Simulation summary

bare silicon (100) with p(2×2) dimer buckling, one impact of a neutral 12 eV H atom, incident along the normal, aimed at a point 0.1 Å from the middle of the widest gap between the top atoms, on a line that passes 2.00 Å from Si 1.4 Å below the top and 0.10 Å from Si 2.7 Å below the top, slab at 0 K, depths below the host's highest atom, negative above it by r²SCAN molecular dynamics (remark: one trajectory, not a mean) => depth of the projectile (at 0.2 fs) -0.86 Å, depth of the projectile (at 1.5 fs) -0.23 Å, depth of the projectile (at 2.8 fs) 0.40 Å, depth of the projectile (at 4.1 fs) 1.03 Å, depth of the projectile (at 5.4 fs) 1.65 Å, depth of the projectile (at 6.4 fs) 1.86 Å
BH adsorbed on Rh(111) precovered with 13.9 F per nm², 1.01 nm² cell by rev-vdW-DF2 (remark: this method missed its lab check on clean surfaces; an adsorbed state may be short-lived) => formation energy (against BH3(g) and H2(g)) -0.78 eV, change in adsorption energy from the clean surface (positive if weaker) 1.18 eV